Cu(P(CH3)3)Cp adsorbed on Al-terminated θ-CuAl2(001) precovered with 6.6 CH3 per nm² (surface cell area 1.83 nm²) was studied in rev-vdW-DF2, where its d_Cu–P of the adsorbed species equals 2.11 Å, its longest C–P bond in the adsorbed species equals 1.84 Å, its longest Cu–C bond in the adsorbed species equals 2.23 Å and its maximum C-C bond length within the adsorbate equals 1.43 Å.